Calculations on zirconium on the calcium site (Zr_Ca) in cubic Laves phase CaAl2 (doped with 25% zirconium) with r2SCAN meta-GGA yield a near-Fermi-level density of states (DOS, window half-width ≈ 0.4 eV) of 0.420 states/eV per atom.
With PET-OMAD-S (machine-learned potential), we obtain for HfZr [C2/m] an enthalpy of formation of 0.00 eV per atom.
With DFT-LDA, we obtain for a slab model of the (111) surface of Mg3Cd (approximately 8 Å thick, with Hg on the outermost Cd sites) a work function Φ of 4.04 eV.
Calculations on neutral antisite niobium on the titanium sublattice (Nb_Ti) in TiNbN2 [I41/amd] (32-atom host supercell, chemical potentials taken from the elemental phases) with SevenNet-l3i5 (machine-learned potential) yield an energy of formation of 1.79 eV.
With DFT (PBE), we obtain for N substituting for C (next to 2 C and 2 Si) in SiC [Cm] (1 in 15) a near-Fermi-level density of states (DOS, window half-width ≈ 0.4 eV) of 0.148 states/eV per atom.
Calculations on a nanosheet of W2MoReS8 [Pm] (1L) with PBE+D3(BJ) yield a mean nearest-neighbor separation of 2.404 Å, a geometric thickness (center to center of the outermost atoms) of 3.200 Å, a lattice parameter a of 3.161 Å and a lattice parameter b of 10.88 Å.
With r2SCAN meta-GGA, we obtain for Si2CGe [Pmn21] a near-Fermi-level density of states (DOS, window half-width ≈ 0.2 eV) of 0.094 states/eV per atom.
Calculations on MnZn4Se5(11-20) [R3m] (slab thickness = 6.1 Å) with DFT (PBE) yield a specific surface energy of 0.35 J m-2.